Computed values

Ge(100)-p(2×2) (clean, buckled dimers), O atom (bonded to 2 Ge of the surface) of adsorbed atomic O, coverage 0.78 × 10¹⁴ cm⁻² by r2SCAN+rVV10 (remark: a bond of the surface opens) -> shortest bond length O-Ge (to the surface) 1.74 Å, longest bond length O-Ge (to the surface) 1.85 Å, height above the adsorbate-free surface's top heavy atom 0.2 Å